Calculated properties

Compound; Case; Functional; Remark; C_Q (e²qQ/h) of ¹¹⁵In [MHz]
amorphous In-Zn mixed oxide with a molar In-to-Zn ratio of 5:1; In atom (bonded to 6 O at 2.07 to 2.63 Å), defect-free, quenched sample 5; LAK on r2SCAN geometries; "such values missed their lab check, which had only other elements; a learned potential made the glass"; -200